First-principles data

r2SCAN+rVV10//rev-vdW-DF2 predicts that CoCl₂ on Co/Si-terminated CoSi(100) with 5.1 preadsorbed I atoms/nm² (surface cell area 1.17 nm²) (remark: the same calculation in rev-vdW-DF2 missed its lab check on clean surfaces; the energy of spin polarization is rev-vdW-DF2's; the layer rearranges into a higher form than its reference, and a lower one may exist; the search may have missed a lower arrangement of the layer; the slab's lower magnetic state isn't used) has an adsorption energy (negative if bound) of -1.36 eV and a change in adsorption energy from the clean surface (positive if weaker) of 2.08 eV.
r2SCAN+rVV10 predicts that octafluorocyclobutane adsorbed on bare In0.5Ga0.5As(110) (coverage 0.69 × 10¹⁴ cm⁻², molecular state) (remark: this method missed its lab check; the alloy is an ordered stand-in) has an adsorption energy (negative if bound) of -0.44 eV.
r2SCAN+rVV10 gives SiHCl3 adsorbed on hydroxylated bixbyite In2O3(111), with 3.4 bridging OH per nm² (coverage 0.56 per nm², intact) (remark: not checked against measurements) an adsorption energy (negative if bound) of -1.49 eV.
r2SCAN+rVV10 predicts that SiH3(NMe2) adsorbed on bare WC(0001), ending in W (coverage 1.14 × 10¹⁴ cm⁻², molecular state) (remark: this method missed its lab check) has an adsorption energy (negative if bound) of -3.66 eV.
r2SCAN+rVV10 predicts that RuCp2 adsorbed on bare zinc-blende ZnS(110) (coverage 0.82 × 10¹⁴ cm⁻², molecular state) (remark: this method missed its lab check) has an adsorption energy (negative if bound) of -0.71 eV.
RPBE//rev-vdW-DF2 predicts that RuF5 adsorbed on Al-terminated RuAl(100) precovered with 4.7 C2H5 per nm² (1.07 nm² cell) (remark: the same calculation in rev-vdW-DF2 missed its lab check on clean surfaces; the layer rearranges into a higher form than its reference, and a lower one may exist; it may split as it lands) has an adsorption energy (negative if bound) of -5.87 eV and a change in adsorption energy from the clean surface (positive if weaker) of 1.90 eV.
HSE06-D3//r2SCAN+rVV10 gives CoCp2 adsorbed on chlorinated monoclinic HfO2(-111), with 2.3 terminal Cl and 6.9 bridging Cl per nm² (coverage 0.76 × 10¹⁴ cm⁻², molecular state) (remark: not checked against measurements; the gap nearly closes, so it's sensitive to the cell and method) an adsorption energy (negative if bound) of -0.50 eV.
RPBE//rev-vdW-DF2 gives NiCp(NO) adsorbed on Si-terminated NiSi2(111) precovered with 5.2 CH3 per nm² (surface cell area 1.15 nm²) (remark: the same calculation in rev-vdW-DF2 missed its lab check on clean surfaces) an adsorption energy (negative if bound) of 0.80 eV and a change in adsorption energy from the clean surface (positive if weaker) of 1.00 eV.